DFT results

Task: estimate the PET-OMat-S (machine-learned potential) result for MnCo7 in #229.
Answer: Voigt–Reuss–Hill shear modulus 45.90 GPa, modulus of elasticity (Hill average) 125.6 GPa, C11 167.6 GPa, C12 155.4 GPa, C44 125.4 GPa and Poisson's ratio (Hill) 0.369

Task: estimate the PET-OMat-S+D3(BJ) (machine-learned potential) result for Cu3Al2GaSe6 in C2.
Answer: Voigt–Reuss–Hill shear modulus 21.02 GPa, modulus of elasticity (Hill average) 53.24 GPa and Poisson's ratio (Hill) 0.266

Q: What does HSE06 give for RbCuF6 in #148?
A: The Voigt–Reuss–Hill shear modulus is 5.18 GPa, the modulus of elasticity (Hill average) is 13.56 GPa, the C11 is 18.50 GPa, the C12 is 6.63 GPa, the C13 is 6.49 GPa and the C33 is 32.94 GPa.

Q: What does PET-MAD-S 1.6 (machine-learned potential) give for BAl2P2As in #156?
A: The Voigt–Reuss–Hill shear modulus is 59.31 GPa, the modulus of elasticity (Hill average) is 146.3 GPa, the C11 is 167.9 GPa, the C12 is 51.03 GPa, the C13 is 40.36 GPa and the C33 is 230.8 GPa.

Task: estimate the PET-MAD-S 1.6 (machine-learned potential) result for RbKAg2Te2 in P-3m1.
Answer: Voigt–Reuss–Hill shear modulus 16.24 GPa, modulus of elasticity (Hill average) 40.55 GPa, C11 71.46 GPa, C12 30.65 GPa, C13 10.83 GPa and C33 28.52 GPa

Q: What does SevenNet-0 (machine-learned potential) give for CePtSi in #194?
A: The Voigt–Reuss–Hill shear modulus is 22.07 GPa, the modulus of elasticity (Hill average) is 62.05 GPa, the C11 is 172.1 GPa, the C12 is 138.1 GPa, the C13 is 84.12 GPa and the C33 is 107.7 GPa.

Task: estimate the PET-OMat-S (machine-learned potential) result for TiRhCoGa in #119.
Answer: Voigt–Reuss–Hill shear modulus 57.49 GPa, modulus of elasticity (Hill average) 156.1 GPa, highest phonon frequency at q = 0 for the cell used in the calculation 292.2 cm-1, Poisson's ratio (Hill) 0.358, polycrystalline longitudinal sound velocity 5.504 km/s and polycrystalline transverse sound velocity 2.590 km/s

Q: What does SevenNet-0 (machine-learned potential) give for MnAu3Cd in P21/m?
A: The Voigt–Reuss–Hill shear modulus is 9.72 GPa, the modulus of elasticity (Hill average) is 28.26 GPa, the Poisson's ratio (Hill) is 0.454, the polycrystalline longitudinal sound velocity is 2.876 km/s, the polycrystalline transverse sound velocity is 0.836 km/s and the Debye characteristic temperature from elastic data is 108.1 K.

Task: estimate the Stillinger-Weber (force field) result for ordered Cd0.25Zn0.75Se in #121.
Answer: Voigt–Reuss–Hill shear modulus 29.51 GPa, modulus of elasticity (Hill average) 76.72 GPa, C11 97.83 GPa, C12 50.00 GPa, C13 46.51 GPa and C33 93.72 GPa

Q: What does SevenNet-l3i5 (machine-learned potential) give for RuIrNi4Si6 in #25?
A: The Voigt–Reuss–Hill shear modulus is 55.84 GPa, the modulus of elasticity (Hill average) is 153.3 GPa, the Poisson's ratio (Hill) is 0.372, the polycrystalline longitudinal sound velocity is 5.914 km/s, the polycrystalline transverse sound velocity is 2.666 km/s and the Debye characteristic temperature from elastic data is 388.1 K.

Q: What does MACE-MPA-0 (machine-learned potential) give for Ir4HgAl3 in #123 (remark: doubtful: it relaxed to a cell whose proportions differ from the given one's by over 8%)?
A: The Voigt–Reuss–Hill shear modulus is 83.68 GPa, the modulus of elasticity (Hill average) is 225.5 GPa, the C11 is 349.6 GPa, the C12 is 173.5 GPa, the C13 is 219.2 GPa and the C33 is 293.9 GPa.

Task: estimate the PET-OMat-S (machine-learned potential) result for Ga3NP2 in P3m1.
Answer: Voigt–Reuss–Hill shear modulus 51.63 GPa, modulus of elasticity (Hill average) 129.4 GPa, C11 155.1 GPa, C12 52.62 GPa, C13 44.59 GPa and C33 196.7 GPa

Q: What does r2SCAN give for anticotunnite Li2S?
A: The Voigt–Reuss–Hill shear modulus is 24.31 GPa, the modulus of elasticity (Hill average) is 61.13 GPa, the energy relative to the Fm-3m phase is 58.98 meV/atom, the Poisson's ratio (Hill) is 0.257 and the polycrystalline longitudinal sound velocity is 6.521 km/s.

Q: What does MACE-MPA-0 (machine-learned potential) give for Fe8GaP4 in #87?
A: The Voigt–Reuss–Hill shear modulus is 59.98 GPa, the modulus of elasticity (Hill average) is 156.5 GPa, the C11 is 193.5 GPa, the C12 is 90.64 GPa, the C13 is 104.8 GPa and the C33 is 215.7 GPa.

Q: What does EAM (force field) give for Fe3CoPt4 in #12?
A: The Voigt–Reuss–Hill shear modulus is 59.22 GPa, the modulus of elasticity (Hill average) is 163.0 GPa, the Poisson's ratio (Hill) is 0.376, the polycrystalline longitudinal sound velocity is 4.278 km/s, the polycrystalline transverse sound velocity is 1.908 km/s and the Debye characteristic temperature from elastic data is 273.6 K.

Task: estimate the PBEsol result for Rb5CuO2Te in #123 (same cell size and shape as Cs5CuO2Te).
Answer: Voigt–Reuss–Hill shear modulus 7.03 GPa, modulus of elasticity (Hill average) 17.42 GPa, C11 20.96 GPa, C12 3.64 GPa and C13 6.95 GPa

Task: estimate the SevenNet-l3i5 (machine-learned potential) result for Au2Ag3 in #166.
Answer: Voigt–Reuss–Hill shear modulus 19.17 GPa, modulus of elasticity (Hill average) 54.46 GPa, C11 143.2 GPa, C12 104.3 GPa, C13 94.72 GPa and C33 151.6 GPa

Task: estimate the r2SCAN result for MgZn3C4N8 in R-3m.
Answer: Voigt–Reuss–Hill shear modulus 32.49 GPa, modulus of elasticity (Hill average) 89.39 GPa, C11 157.9 GPa, C12 65.97 GPa and C13 77.17 GPa

Q: What does MACE-MPA-0 (machine-learned potential) give for Hf4O in #221?
A: The Voigt–Reuss–Hill shear modulus is 54.46 GPa, the modulus of elasticity (Hill average) is 144.8 GPa, the C11 is 182.2 GPa, the C12 is 121.4 GPa, the C44 is 80.44 GPa and the Poisson's ratio (Hill) is 0.330.

Task: estimate the SevenNet-l3i5 (machine-learned potential) result for BaMg2LaCo in #123.
Answer: Voigt–Reuss–Hill shear modulus 10.54 GPa, modulus of elasticity (Hill average) 28.61 GPa, C11 56.67 GPa, C12 10.49 GPa, C13 22.91 GPa and C33 86.02 GPa

Q: What does PET-OMat-S (machine-learned potential) give for La5Cu4Al in #123?
A: The Voigt–Reuss–Hill shear modulus is 20.40 GPa, the modulus of elasticity (Hill average) is 54.04 GPa, the C11 is 75.02 GPa, the C12 is 38.02 GPa, the C13 is 41.30 GPa and the C33 is 70.19 GPa.

Q: What does MACE-MPA-0 (machine-learned potential) give for MnFeZn4 in Immm?
A: The Voigt–Reuss–Hill shear modulus is 44.24 GPa, the modulus of elasticity (Hill average) is 114.6 GPa, the Poisson's ratio (Hill) is 0.296, the polycrystalline longitudinal sound velocity is 4.527 km/s, the polycrystalline transverse sound velocity is 2.438 km/s and the Debye characteristic temperature from elastic data is 337.4 K.

Q: What does PET-OMat-S (machine-learned potential) give for BaSrPb in #129?
A: The Voigt–Reuss–Hill shear modulus is 10.65 GPa, the modulus of elasticity (Hill average) is 26.82 GPa, the C11 is 34.83 GPa, the C12 is 4.99 GPa, the C13 is 12.85 GPa and the C33 is 38.38 GPa.

Task: estimate the PET-OMAD-S (machine-learned potential) result for NbRuIrCu in #47.
Answer: Voigt–Reuss–Hill shear modulus 111.2 GPa, modulus of elasticity (Hill average) 289.7 GPa, Poisson's ratio (Hill) 0.303, polycrystalline longitudinal sound velocity 5.417 km/s, polycrystalline transverse sound velocity 2.881 km/s and Debye characteristic temperature from elastic data 398.2 K